DFT results

Within DFT (LDA), a sheet of InPN2 (P3m1) (2 layers) (remark: doubtful) is found to have a work function of 5.13 eV. N at the O position (N_O) (site 5 of 5) in ordered Mg0.2Zn0.8O (Cm) (6.67% N-doped) was studied in WC, where its total spin moment per cell equals 1 Bohr magnetons and its highest spin magnetic moment among all atomic sites equals 0.423 Bohr magnetons. Within DFT (PBE), a two-dimensional crystal of SnPtS4 is found to have a conduction band minimum below the vacuum level of 4.90 eV. Ga4AlPN4 (Imm2) was studied in DFT (PBE), where its enthalpy of mixing ΔH_mix from the Imm2 end members Ga4AlP5 and Ga4AlN5 equals 167.0 meV per atom. Within DFT (LDA), ordered In0.5Ga0.5Se (P-3m1) (remark: doubtful: the gap is so narrow that the bands may be inverted) is found to have a hole conductivity effective mass (directional harmonic mean) of 0.076 m_0. SrCaTiRuO6 (Pmmm) was studied in DFT (PBE) (remark: doubtful: the cell and its end members may not have kept one structure), where its enthalpy of mixing ΔH_mix from the P4/mmm end members Sr2TiRuO6 and Ca2TiRuO6 equals 0.792 meV per atom. Si3GeO8 (P2) was studied in DFT (PBEsol), where its computed band gap Eg equals 4.18 eV. Within DFT (LDA), a two-dimensional crystal of Sn2Pt2Se7S is found to have a hole conductivity effective mass (directional harmonic mean) of 0.376 m_0 and a ΔE_mix vs. isostructural 2D SnPtS4 and 2D SnPtSe4 of 5.688 meV per atom. the rutile HfO2(100) surface (7.3 Å slab) was studied in HSE06@PBE, where its ionization potential equals 8.82 eV. the SnPb2CGe2(100) surface (I-4m2) (6.2 Å slab) was studied in DFT (PBE), where its work function equals 4.05 eV. Al5PAs3Sb (R3m) was studied in DFT (LDA), where its computed max. energy gap near EF equals 0.288 eV and its computed energy gap between occupied and unoccupied states equals 0.288 eV. Within PBE+D3(BJ), a two-dimensional crystal of TiZrPTe2 (C2/m) (layer count 1) is found to have a density of states within about 0.2 eV of the Fermi energy of 0.483 states/eV per atom. Within PBE+D2, tetragonal FeTe (P4/nmm) is found to have a density of states within about 0.2 eV of the Fermi energy of 0.703 states/eV per atom, an avg. Fermi velocity vF of 3.044 10⁵ m/s, a spin polarization P close to the Fermi level of 22.87 % and a highest spin magnetic moment among all atomic sites of 2.186 Bohr magnetons. When it is measured, the ordered moment is 2 μB (for Fe, approximate, slightly off-stoichiometric). Al at the Ge position (Al_Ge) in orthorhombic GeS (25% Al-doped) was studied in rev-vdW-DF2 (remark: doubtful), where its relative variation of the volume per atom equals -2.933 %. Within BLYP, the 4H-SiC(10-10) surface (5.4-Å-thick slab passivated with hydrogen) (remark: doubtful: it includes the strain energy of another functional's geometry) is found to have an excess energy per unit surface area vs. the bulk and free H2 molecules of -0.227 J m⁻². ordered InTe0.5Se0.5 (Cm) was studied in r2SCAN+D3(BJ), where its unit-cell parameter a equals 17.58 Å, its lattice parameter b equals 4.182 Å, its cell length c equals 7.190 Å, its ρ equals 5.510 g/cm³, its average nearest-neighbor distance ⟨dNN⟩ equals 2.700 Å and its β (conventional cell) equals 96.02 deg. Li6VBr7Cl (I4mm) was studied in DFT (PBEsol), where its net magnetization equals 0.20 Bohr magnetons per atom. A sheet of 3R-MoS2 (R3m) (3 layers) was studied in rev-vdW-DF2, where its cleavage energy Ecl equals 0.53 J m⁻². Ag at the Pd position (Ag_Pd) in PdSeO4 (C2/c) (16.7% Ag-doped) was studied in PW91, where its total spin moment per cell equals 1 Bohr magnetons and its highest spin magnetic moment among all atomic sites equals 0.325 Bohr magnetons. Within DFT (PBE), a neutral native Ga interstitial (Ga_i) in GaP (C2/m) (-1% biaxial (11-20) strain, 36-atom supercell, Ga-rich conditions) (remark: doubtful: it includes the strain energy of another functional's geometry) is found to have a ΔEf of 3.26 eV. Within PET-OMAD-S (machine-learned potential), Sb at the Ti position (Sb_Ti) in TaTiCN (P4/mmm) (on 1 of 8 sublattice sites) is found to have an energy of substitution of 6.76 eV. As at the Si position (As_Si) (site 1 of 5) in Ge7Si5 (R3) (on 1 of 10 sublattice sites) was studied in DFT (r2SCAN), where its energy of substitution equals 0.56 eV. Within DFT (r2SCAN), the (11-20) surface of Ga2NAs (R3m) (5.4 Å film) is found to have an ionization potential of 5.15 eV. Within DFT (PBE), Se at the N position (Se_N) in Ti3CN2 (P-3m1) (on 1 of 8 sublattice sites) is found to have a unit-cell parameter a of 3.088 Å, a cell length c of 7.576 Å, an avg. dopant–NN distance (6 neighbors) of 2.405 Å and a relative variation of the volume per atom of 6.545 %. A thin (010)-oriented layer of TaW (around 12 Å thick, {110} surface in the parent cubic setting, substitutional Nb on the outermost Ta sites) was studied in DFT (LDA), where its computed band gap Eg equals 0.00 eV. The (100) surface of ε-Ti2N (P42/mnm) (12.4 Å film) was studied in DFT (PBE), where its average nearest-neighbor distance ⟨dNN⟩ equals 2.058 Å, its separation of the film's two opposite outermost atomic planes equals 11.38 Å and its minimum nearest-neighbour distance equals 1.977 Å. PdAg3 (P-6m2) was studied in EAM (force field), where its cell volume per atom equals 16.5 Å³/atom. Within HSE03, ordered In0.375Ga0.625As (Amm2) is found to have a computed band gap Eg of 0.86 eV. Within DFT (PBE), the TlIn2P3(11-20) surface (P3m1) (6.3 Å slab) (remark: doubtful: it includes the strain energy of another functional's geometry) is found to have an E_surf of 0.58 J m⁻². Sb at a substitutional site (Sb_Se) in Se (P3121) (on 1 of 27 sublattice sites) was studied in PBE+D3(BJ), where its unit-cell parameter a equals 4.049 Å, its cell length c equals 5.140 Å, its avg. dopant–NN distance (2 neighbors) equals 2.657 Å and its relative variation of the volume per atom equals -0.470 %. The (110) surface of Fe4Ni (I4/m) (13.3 Å film) was studied in MACE-MPA-0 (machine-learned potential), where its E_surf equals 2.70 J m⁻². the B2NP(11-20) surface (P3m1) (5.8 Å slab) was studied in DFT (PBEsol), where its ionization potential equals 5.30 eV.